Simulation summary

Compound, Case, Method, Remark, net Bader charge of the oxygen atom in the ground state [e], "Q_Bader of O (final state, incl. core-hole charge) [e]", Highest minus lowest initial-state O 1s core-level shift (CLS) among like atoms [eV]
"hydroxylated monoclinic ZrO2(001), with 7.5 bridging OH per nm²", "surface O atom (bonded to 2 Zr, and to Ti of the adsorbate; 0.9 Å below the adsorbate-free surface's top heavy atom; one of 2 alike) beside the adsorbed product of the step O-H* + Ti(OiPr)4 → O-Ti(OiPr)3* + iPrOH, coverage 0.93 per nm²", r²SCAN on r²SCAN+rVV10 geometries, the product may have lower forms, -1.28, -0.80, 0.22